Computed values

slab of Si(111) whose top-layer atoms are each capped with one H, etch step (*Si)GeH2F + HF(g) + H2O(g) → *SiH + GeH2F2(g) + H2O(g) (HF breaking the last Ge-Si back bond, with H2O as the proton's relay), 1.15 nm² supercell by r²SCAN+rVV10 → Ge-F distance at the transition state (a bond that the reaction forms) 1.91 Å, O-H distance at the transition state (a bond that the reaction forms) 1.00 Å, Si-H distance at the transition state (a bond that the reaction forms) 1.82 Å, scissile F–H bond length in the transition structure 1.62 Å, scissile O–H bond length in the transition structure 1.35 Å, scissile Ge–Si bond length in the transition structure 2.66 Å